First-principles data

crystal, space group, system, method, volume [A^3/atom]
BaScB2O6, R-3, -, SevenNet-0 (machine-learned potential), 13.6
Ta2MoO8, Cmm2, +1.6% biaxial strain in the (100) plane, DFT-PBEsol, 14.1
InSnBi, I4mm, -, PET-OMat-S (machine-learned potential), 29.5
Pt5Cu, P-6m2, -, DFT-HSE06, 14.8